First-principles data

| compound | case | method | remark | adsorbate-induced vacuum level shift relative to the adsorbate-free surface [eV] |
|---|---|---|---|---|
| non-crystalline SiO2 carrying 4.1 fluorine atoms per nm² of surface | intact adsorbed HfCl4, coverage 0.69 per nm² | r2SCAN on r2SCAN+rVV10 geometries | one small patch, and a learned potential made the glass; the surface is metastable, as it has a lower form | 0.07 |